Computed values

crystal	space group	system	method	remark	result	experiment
Zr4SSe6Te	P3m1	-	PBEsol+SOC	-	density of states N(E) averaged over approximately EF ± 0.4 eV 0.197 states/eV per atom	-
luberoite (Pt5Se4)	-	-	rSCAN	-	density of states N(E) averaged over approximately EF ± 0.4 eV 0.311 states/eV per atom	-
GeSc2S2Te2	No. 119	-	AM05	doubtful: the gap is so narrow that the bands may be crossed or inverted	calculated E_gap 0.12 eV	-
PtNi3Al4	No. 123	ε_biax = +2.4% in the (001) plane	MACE-MPA-0 (machine-learned potential)	-	strain energy per atom 4.164 meV/atom; ⟨σ∥⟩ (tension positive) 2.198 GPa	-
LaAlO3	P3m1	-	DFT-r2SCAN	-	ΔEf -2.97 eV per atom	La2Al2O6 (R-3c): formation enthalpy -3588 kJ/mol (298 K)
ordered W0.5Mo0.5O3	No. 11	+3% (001) biaxial strain, out-of-plane dimension fixed	rev-vdW-DF2	-	hole effective mass (harmonic mean over directions) 1.905 m0; strain energy per atom 19.65 meV/atom; ⟨σ∥⟩ (tension positive) 7.774 GPa	-
Hg7SeSTe5	No. 8	ε_biax = -0.75% in the (001) plane	Stillinger-Weber (force field)	-	strain energy per atom 0.777 meV/atom; ⟨σ∥⟩ (tension positive) -0.531 GPa	-
SrGeTi2O6	No. 99	-	DFT-r2SCAN	doubtful	average electron effective mass 1.06 m0	-